Calculated properties

We ran PBE0-D3(BJ)/SMD//B3LYP-D4 with no outer waters on the aqueous conversion of [Hg(C3H4N2)(H2O)5]²⁺ (distorted octahedral, singlet, ligand bound by 1 ring N, protonated at ring N) to [Hg(C3H4N2)(H2O)]²⁺ (linear, singlet, ligand bound by 1 ring N, protonated at ring N) (balanced by liquid water; ligand, in any protonation state: imidazole) (remark: not checked against measurements) and found that its standard free energy change ΔG° at 25 °C is 0.3 kJ/mol. When the band of the O-H stretch of hydrogen-bonded OH2 bonded to Hf (3 modes per cell) on hydroxylated monoclinic HfO2(-111), with 2.3 terminal OH, 2.3 bridging OH and 2.3 H2O per nm² (1.3 nm² cell) is calculated with rev-vdW-DF2 (remark: such values missed their lab check in r2SCAN+rVV10), the intensity-weighted band center in the harmonic approximation is 2756 cm-1. When the γ-line for a rigid shift of 1/2[1-10] on the (110) plane of ZnTe (space group F-43m) is calculated with LDA on r2SCAN geometries (remark: not checked against measurements), the unstable stacking fault energy γ_usf with relaxation only normal to the slip plane is 953 mJ/m². When the formation of Al(N(CH3)3)* and H* from AlH(N(CH3)3)* on the IrAl(110) surface terminated by Al and Ir atoms is calculated with r2SCAN+rVV10//rev-vdW-DF2 (remark: the same calculation in rev-vdW-DF2 missed its lab check; a bond is so stretched that an adsorbate may be little more than its pieces), the activation energy (Ea) relative to the adsorbed reactant state is 0.09 eV. When silicon atoms randomly occupying tantalum lattice sites in TaC (space group Fm-3m) (2.9 per 100 lattice sites, or 6% of the Ta sites) is calculated with DFT (PBEsol), the minimum Si–Si nearest-neighbor distance is 2.93 Å, the minimum Si–Ta nearest-neighbor distance is 3.06 Å, the minimum Si–C nearest-neighbor distance is 2.01 Å, the minimum Ta–Ta nearest-neighbor distance is 3.07 Å, the minimum Ta–C nearest-neighbor distance is 2.18 Å and the minimum C–C nearest-neighbor distance is 2.85 Å. We ran DFT (r2SCAN) on AlN (space group P63mc) (wurtzite structure, under a constant hydrostatic pressure of 8 GPa, in tension along [0001], other stresses relaxed, stress and strain counted from the hydrostatic state) and found that its transverse strain ε⊥ orthogonal to [2-1-10] and the load under an applied tensile strain of 1% is -0.2 %, its transverse strain ε⊥ orthogonal to [2-1-10] and the load under an applied tensile strain of 2.5% is -0.5 %, its transverse strain ε⊥ orthogonal to [2-1-10] and the load under an applied tensile strain of 5% is -0.9 %, its transverse strain ε⊥ orthogonal to [2-1-10] and the load under an applied tensile strain of 7.5% is -1.2 %, its transverse strain ε⊥ orthogonal to [2-1-10] and the load under an applied tensile strain of 10% is -1.5 % and its transverse strain ε⊥ orthogonal to [2-1-10] and the load under an applied tensile strain of 12.5% is -1.6 %. We ran hybrid DFT (HSE06) on the vacancy-Li pair (V_Si–Li_i) in Si-I (net spin 2 μB at charge -1 and 1 μB at charge -2) (remark: the spin is unsure; from an extrapolated curve; such barriers missed their lab check, and real ones can be far lower) and found that its classical barrier for hole capture at charge state -2 (configuration-coordinate diagram) is 1.45 eV. When the aqueous conversion of [Fe(CH2N5)(H2O)5]⁺ (octahedral, quintet, ligand bound by 1 ring N) to [Fe(CH2N5)(H2O)4]⁺ (trigonal bipyramidal, quintet, ligand bound by 1 ring N) (balanced by liquid water; ligand, in any protonation state: 5-aminotetrazolate) is calculated with PBE0-D3(BJ)/SMD//B3LYP-D4 with no outer waters (remark: not checked against measurements), the standard free energy change ΔG° at 25 °C is 7.0 kJ/mol.